Simulation summary

Task: estimate the PBE+D3 result for MgGeCS (Pmm2, no. 25) (remark: doubtful).
Answer: directionally averaged hole effective mass (harmonic mean) 0.782 m_0

Task: estimate the GGA-PBE result for Ag2SrO2 (I41/amd, no. 141).
Answer: directionally averaged hole effective mass (harmonic mean) 0.507 m_0

Task: estimate the r²SCAN result for GaAl2AsSb2 (Imm2).
Answer: directionally averaged hole effective mass (harmonic mean) 0.163 m_0

Q: What does GGA-PBEsol give for Cd3Pb9SeS5Te6 (Cm, no. 8)?
A: The directionally averaged hole effective mass (harmonic mean) is 0.265 m_0 and the excess enthalpy over a mechanical mixture of R-3m Pb3CdSe2Te2 and R-3m Pb3CdS2Te2 is 0.950 meV/atom.

Q: What does GGA-PBE give for TiZrCaPbO6 (I-4, no. 82) (remark: doubtful)?
A: The directionally averaged hole effective mass (harmonic mean) is 1.412 m_0.

Task: estimate the LDA result for ZnCd2SeTe2 (Imm2, no. 44).
Answer: directionally averaged hole effective mass (harmonic mean) 0.100 m_0

Task: estimate the GGA-PBEsol result for B2TaNbO8 (I-4m2).
Answer: directionally averaged hole effective mass (harmonic mean) 1.827 m_0 and excess enthalpy over a mechanical mixture of I41/amd BNbO4 and I41/amd BTaO4 0.010 meV/atom

Q: What does r2SCAN+D3(BJ) give for In2TeSe (Cm)?
A: The directionally averaged hole effective mass (harmonic mean) is 0.199 m_0.